Q: What does B2GP-PLYP-D3(BJ)//ωB97X-D3(BJ) give for the gas-phase dissociative electron attachment e⁻ + Hf(NHMe)(OMe)3 → Hf(NHMe)(OMe)2⁻ + OCH3 (remark: not checked against measurements)?
A: The thermochemical threshold energy at 0 K is 4.89 eV.

Task: estimate the r2SCAN result for a titanium-on-gallium substitution (TiGa) in wurtzite gallium nitride (space group P6_3mc, No. 186) (defect charge of +1).
Answer: displacement of Ti from the lattice site 0.02 Å

Q: What does CCSD(T)//ωB97X-D3(BJ) give for the gas-phase dissociative ionization e⁻ + StBu → (CH3)2CS + CH3⁺ + 2 e⁻ (parent molecule: tert-butanethiyl radical) (remark: not checked against measurements)?
A: The thermochemical threshold energy at 0 K is 11.15 eV.

Task: estimate the HSE06 result for polar Pca2₁ ZrO2 containing Sm on 12.5% of cation sites together with compensating O-site vacancies on 3.12% of O sites (at zero stress, single quasirandom Zr28Sm4O62 supercell without domain walls, tensor axes: 1 long axis, 3 along P (P = 0 in fluorite)) (remark: not checked against measurements; a more distorted form of the stress-free polar phase is lower).
Answer: elastic constant C44 71 GPa, elastic constant C55 60 GPa and elastic constant C66 93 GPa

Q: What does harmonic transition-state theory on RPBE//rev-vdW-DF2 give for bond scission in SiCl3F* yielding SiCl2F* + Cl* on hexagonal MoSi2(10-11) terminated by Si atoms?
A: The log10 of the backward rate constant in s⁻¹ (300 °C, per site at unit coverages) is 1.8 and the log10 of the reaction probability per collision from the gas (300 °C) is -15.0.

Task: estimate the RPBE result for Ta on Rh's site in Rh (space group Fm-3m) (remark: the same calculation in PBEsol missed its lab check).
Answer: relaxation volume 3.6 Å³, slope of the formation energy with tensile biaxial strain in the (111) plane -80 meV/% and slope of the formation energy with tensile strain under uniaxial stress along [100] -21 meV/%

Task: estimate the transition-state theory on r²SCAN+rVV10 result for (tert-butyl)(dimethylamino)dimethylsilane adsorbed on a-SiO2 slab with 4.1 surface OH per nm² (surface cell area 1.45 nm²) (remark: not checked against measurements; one patch of a glass that a learned potential made; the slab has a lower form).
Answer: Arrhenius activation energy of molecular desorption (250 °C) 0.97 eV, log10 of the prefactor of molecular desorption in s⁻¹ (250 °C) 19.4, log10 of the rate constant of molecular desorption in s⁻¹ (150 °C) 7.9, log10 of the rate constant of molecular desorption in s⁻¹ (250 °C) 10.1, log10 of the rate constant of molecular desorption in s⁻¹ (350 °C) 11.6 and log10 of the rate constant of molecular desorption in s⁻¹ (450 °C) 12.6

Q: What does r2SCAN give for the 13 O atoms (those within 4 Å of the defect) at an O vacancy (charge +2; the missing O was bonded to 2 In and 2 Zn; nearest metals In at 2.0 Å, Zn at 2.4 Å, In at 2.5 Å, Zn at 3.2 Å and Zn at 3.3 Å) in amorphous 1:1:2 indium-gallium-zinc oxide (remark: not checked against measurements; a learned potential made the glass; includes a lasting rearrangement of the glass; without the cell's charged background, about 0.2 eV higher per unit of positive charge)?
A: The mean initial-state O 1s binding-energy shift (relative to the same atoms without the defect) is 0.26 eV.